Computed values

With r2SCAN, we obtain for Ta2MgO6 in P321 a powder d_eff of 0.28 pm/V, a maximum second-order NLO coefficient d for co-polarized fundamental and SH waves of 0.41 pm/V and a Miller coefficient of 0.005 pm/V.
Calculations on NbAg3Se2S2 in Cmm2 with r2SCAN yield a powder d_eff of 4.10 pm/V, a maximum second-order NLO coefficient d for co-polarized fundamental and SH waves of 6.08 pm/V and a Miller coefficient of 0.056 pm/V.